| formula | symmetry | theory | elastic stiffness C44 [GPa] | elastic stiffness C55 [GPa] | elastic stiffness C66 [GPa] | elastic stiffness C15 [GPa] | elastic stiffness C25 [GPa] | elastic stiffness C35 [GPa] |
|---|---|---|---|---|---|---|---|---|
| YMg5Pt6 | P2/m | r²SCAN | 61.0 | 43.6 | 63.8 | -12.9 | 16.9 | -2.8 |